Calculated properties

bare β-Si3N4(0001), B atom (bonded to 4 H and B; 2.9 Å above the adsorbate-free surface's top heavy atom) of intact adsorbed B2H6, coverage 0.67 per nm² by HSE06 ΔSCF on r²SCAN+rVV10 geometries (remark: its lab check passed, but had no case like this; the surface is metastable, as it has a lower form; at best metastable, as a reacted form is lower) -> B 1s core-level binding energy (CLBE, from the surface's pre-adsorption vacuum level, aligned to one measured peak) 195.99 eV